DFT results

A neutral O vacancy (2-fold site) in HfSnGe2O8 [I-4] (24-atom cell, from the pure elements) was studied in revPBE, where its defect formation enthalpy ΔHf equals 3.33 eV.

Within PET-OMat-S (machine-learned potential), the (11-20) surface of FeCo2 [P-6m2] (6.1 Å film) is found to have an E_surf of 2.41 J/m².

The (100) surface of MnP-type PdSi [Pnma] (8.4 Å film) was studied in GGA-PBE, where its computed band gap Eg equals 0.00 eV. In the lab, bulk PdSi (B31, Pnma) shows a band gap of 0 eV (a metal, no gap).

Within PET-OMat-S+D3(BJ) (machine-learned potential), Zn₂Cd₄SSe₅ [P1] is found to have a mean atomic volume of 26.0 A^3/atom.